According to r²SCAN+rVV10 shifted to the HSE06 gap, C6H4CsNO3 (P2_1/c, no. 14) has a RI (long-wavelength limit) of 1.74, an electronic dielectric constant of 3.04, a refractive index at 589 nm of 1.80, a long-wavelength birefringence of 0.277, a birefringence Δn at 589 nm of 0.340 and a V-number of 18. According to r²SCAN+rVV10 shifted to the HSE06 gap, Tl2GeOS2 (P-1, no. 2) has a RI (long-wavelength limit) of 2.49, an electronic dielectric constant of 6.20, a refractive index at 589 nm of 2.68, a long-wavelength birefringence of 0.136, a birefringence Δn at 589 nm of 0.152 and a V-number of 9.4. At the r²SCAN+U shifted to the HSE06 gap level, CeMgInBr6 (P-31c, no. 163) shows a RI (long-wavelength limit) of 1.81, an electronic dielectric constant of 3.26, a refractive index at 589 nm of 1.85, a long-wavelength birefringence of 0.014, a birefringence Δn at 589 nm of 0.014 and a V-number of 29. At the r²SCAN shifted to the HSE06 gap level, CaAgSeF (P4/nmm, no. 129) shows a RI (long-wavelength limit) of 2.38, an electronic dielectric constant of 5.65, a refractive index at 589 nm of 2.65, a long-wavelength birefringence of 0.016, a birefringence Δn at 589 nm of 0.153 and a direct optical absorption onset E_onset at 1 μm⁻¹ of 2.08 eV.